Simulation summary

| Formula | Method | Work of separation W_sep [J m-2] | Shortest interfacial contact distance [Å] | Interface dipole barrier [eV] |
|---|---|---|---|---|
| MgI2 (0001)/PbS (111) | r²SCAN+rVV10 | 0.194 | 3.90 | -0.234 |
| Pnma SrHfO3(010) on Fd-3m Ge(110), fit 4 | r²SCAN+rVV10 | 0.896 | 1.91 | -1.61 |